First-principles data

When the Co2AgCu (100) surface [No. 139] (t_film = 8.9 Å) is calculated with r2SCAN, the mean distance to the nearest neighbour is 2.503 Å, the distance between the film's outermost nuclei is 7.528 Å and the shortest distance between two atoms is 2.432 Å. We ran N12 on Sn substituting for As (Sn_As) (site 2 of 2) in ordered InAs0.75Sb0.25 [No. 121] (1 out of 12) (remark: doubtful) and found that its net spin moment of the cell is 0.161 μB and its largest spin moment on one atom is 0.028 μB. When ZrFeNi4 [No. 216] is calculated with AM05, the density of states within about 0.4 eV of the Fermi level is 1.179 states/eV per atom, the spin polarisation near the Fermi level is -58.65 % and the largest spin moment on one atom is 2.806 μB. When GdPd2Si [Pnma] is calculated with r2SCAN, the formation energy is -0.96 eV per atom. When a (010) film of titanium orthosilicate (TiSiO4) (around 9 Å in thickness, indices relative to the ordered structure's axes) is calculated with PBEsol, the electron affinity is 5.49 eV. We ran HSE06 on Ga substituting for In (Ga_In) in Th2Pd2In [No. 127] (1 out of 6) and found that its substitution energy is 0.19 eV. We ran r2SCAN on the (110) surface of NaLiZnSe2 [C2/m] (7.6 Å film) and found that its surface energy is 0.55 J/m². We ran r²SCAN0 on a neutral Rb vacancy defect (Vac_Rb) (4-fold site) in Rb4IrO4 [No. 12] (36-atom simulation cell) (remark: doubtful) and found that its theoretical widest gap near the Fermi level is 1.372 eV.